Within r²SCAN+rVV10, an unsupported 6-cation-layer HfO₂ (010) slab cleaved from the monoclinic P21/c phase (with 4 H2O taken up on each face per 26 Å² cell) (remark: not checked against measurements) is found to have a vertical distance from cation layer 1 to cation layer 2, counted from the surface and averaged over the upper and lower faces of 2.599 Å, a vertical distance from cation layer 2 to cation layer 3, counted from the surface and averaged over the upper and lower faces of 2.593 Å and a vertical distance from cation layer 3 to cation layer 4, counted from the surface and averaged over the upper and lower faces of 2.591 Å.